Si$_{3}$H, freestanding sheet, bilayer, one layer rotated by 180°, H directly above H | PBE0@PBE | calculated band-gap energy 2.17 eV
perovskite AlTi$_{3}$C | r2SCAN | calculated band-gap energy 0.00 eV
TaTiC in Cmmm, No. 65 | PET-OMat-S (machine-learned potential) | volume per atom 13.7 Å^3/atom
ScSbSeTe$_{2}$, freestanding sheet, 2L, parallel orientation, Te eclipsing Te | vdW-DF2 (remark: doubtful: the smearing may have much effect on the result) | E$_{vac}$ − E$_{CBM}$ 5.65 eV
ordered KSn$_{0.5}$Ge$_{0.5}$Sb in P3m1, No. 156, 1/1 superlattice | r2SCAN | θ$_{D}$ from the mean sound velocity 201.2 K
AgLi in R-3m, No. 166, 1/1 superlattice | PBEsol | volumetric mass density 6.060 g/cm^3 | average nearest-neighbor distance ⟨d$_{NN}$⟩ 2.776 Å | unit-cell edge length a 2.850 Å | length of lattice vector c 13.42 Å | average bond length from Li to its 12 closest atoms 2.813 Å | average bond length from Ag to its 12 closest atoms 2.813 Å; vs expt.: AgLi (CsCl type, Pm-3m): density 5.99 g/cm³
ordered ZnAl$_{0.5}$In$_{0.5}$PS in R3m, No. 160, 2/2 superlattice | SevenNet-l3i5 (machine-learned potential) | formation enthalpy -0.59 eV/atom
ZnCdSeTe in P3m1, 1 + 1 superlattice | PET-OMat-S (machine-learned potential) | formation enthalpy -0.56 eV/atom
WMoSe2S2 in P-6m2, 4 + 4 superlattice | PBE+D3(BJ) | hole effective mass m$_{h}$* harmonically averaged over directions 0.827 m_e | Voigt–Reuss–Hill shear modulus 45.45 GPa | Young's modulus E in the Hill approximation 109.4 GPa | second-order elastic constant C$_{11}$ 218.2 GPa | second-order elastic constant C$_{12}$ 46.06 GPa | second-order elastic constant C$_{13}$ 12.78 GPa
ordered Sr$_{0.5}$Ca$_{0.5}$H$_{2}$ in P4/nmm, No. 129, 2/2 superlattice | PBE+D3(BJ) | calculated band-gap energy 0.42 eV
Cr$_{2}$Se$_{2}$Te, freestanding sheet, bilayer, 180° twist, Te on top of Se | r2SCAN+rVV10 (remark: doubtful) | E$_{vac}$ − E$_{VBM}$ 5.55 eV
ZrSSe in P3m1, No. 156 | PET-MAD-S 1.6+D3(BJ) (machine-learned potential) | volume per atom 24.1 Å^3/atom
CrAlTa$_{2}$Ti$_{4}$C$_{4}$ in P-6m2, No. 187, 1/1 superlattice | PBE (remark: doubtful: it includes the strain energy of another functional's geometry) | formation enthalpy -0.63 eV/atom
ordered Ba$_{0.5}$Sr$_{0.5}$Cl$_{2}$ in P4/mmm, No. 123, 1/1 superlattice | LDA | bulk modulus 43 GPa
NiPdCoFe in Pmmm, No. 47 | PBEsol | formation enthalpy -0.01 eV/atom
Sb$_{2}$Se$_{2}$Te, freestanding sheet | HSE06 | E$_{vac}$ − E$_{VBM}$ 5.79 eV